[HSE03] tetragonal potassium hydrogen fluoride, oxygen-on-fluorine substitution, 1 in every 16 substituted: computed widest gap near the Fermi level = 4.364 eV, computed gap between filled and empty levels = 3.541 eV, net spin moment of the cell = 1 μB, largest spin moment on one atom = 0.369 μB
[WC] rock-salt YAs [Fm-3m], (001) surface, 5.7 Å film: work function = 3.9 eV
[SCAN] (11-20)-oriented rhombohedral ordered AlP0.5Sb0.5 surface [R3m, no. 160], slab thickness = 4.1 Å (remark: doubtful: it includes the strain energy of another functional's geometry): surface energy = 0.6 J/m²
[DFT (PBEsol)] (11-20)-oriented rhombohedral Pb2CGe surface [R3m, no. 160], slab thickness = 8.1 Å (remark: doubtful: the cells may differ in a second way, such as a distortion that only some of them made, so their differences needn't come from the stated change): density of states within about 0.2 eV of the Fermi level = 0.329 states/eV per atom
[BLYP] orthorhombic ScPb2NbO6 [Amm2, no. 38], nitrogen-on-oxygen substitution (next to 1 Nb, 1 Pb and 1 Sc), 8.33% N-doped: net spin moment of the cell = 1 μB, largest spin moment on one atom = 0.548 μB
[DFT (r2SCAN)] chalcopyrite zinc tin diphosphide, neutral phosphorus vacancy, 32-atom host supercell (remark: doubtful): net spin moment of the cell = 0.928 μB
[DFT (PBE)] cubic Co3Cu [Pm-3m, no. 221]: net magnetic moment = 1.3 μB per atom
[HSE06@PBE] orthorhombic ZrO2 (zirconium oxide) [Pca21, no. 29], (100) surface, slab thickness = 7.9 Å (remark: doubtful: the cells may differ in a second way, such as a distortion that only some of them made, so their differences needn't come from the stated change): ionization potential = 8.5 eV
[DFT (LDA)] CuSe2 [Pnnm]: density of states within about 0.4 eV of the Fermi level = 0.450 states/eV per atom
[DFT (LDA)] (100)-oriented orthorhombic SnSi2CGe2 surface [Imm2, no. 44], slab thickness = 3.8 Å: mean distance to the nearest neighbour = 2.027 Å, distance between the film's outermost nuclei = 2.968 Å, shortest distance between two atoms = 1.795 Å
[PBE+D3(BJ)] trigonal HfNbS4 [P-3m1, no. 164], tantalum-on-niobium substitution, 1 in every 4 substituted: substitution energy = -0.1 eV
[DFT (PBE)] tetragonal Au2WS4 [P-42m, no. 111], freestanding sheet, 3 ML: ionization potential = 5.0 eV
[DFT (PBEsol)] LaThRu6B4 [P6/mmm]: density of states within about 0.4 eV of the Fermi level = 0.691 states/eV per atom, shear modulus (Hill average) = 104.8 GPa, Young's modulus (Hill average) = 274.4 GPa, elastic constant C11 = 400.9 GPa, elastic constant C12 = 178.2 GPa, elastic constant C13 = 156.1 GPa
[DFT (LDA)] 1T-platinum(IV) sulfide [P-3m1, no. 164], freestanding sheet, 1-layer: ionization potential = 6.6 eV
[r2SCAN+D3(BJ)] monoclinic MgSnO2 [Pm, no. 6]: computed widest gap near the Fermi level = 2.370 eV, computed gap between filled and empty levels = 2.370 eV
[DFT (r2SCAN)] rhombohedral IrCo3Si4 [R3, no. 146]: lattice constant a = 6.340 Å, lattice constant c = 7.793 Å